First-principles data

crystal	case	functional	change in zero-point energy from the adsorbed initial state to the transition state [eV]	ΔE_ZPE of the TS, referenced to infinitely separated reactants [eV]	ΔZPE_ads (pre-reaction state) [eV]	change in zero-point energy from isolated reactants to isolated products [eV]
α-cristobalite SiO2(101) with 4.9 single silanols per nm²	reaction O-SiHCl2* + H2O2 → O-SiHCl(OOH)* + HCl (co-reactant's ligand exchange; following O-H* + SiHCl3 → O-SiHCl2* + HCl; the grafted Si is bonded to one O of the surface), 1.63 nm² cell	r2SCAN+rVV10	-0.06	0.02	0.08	-0.06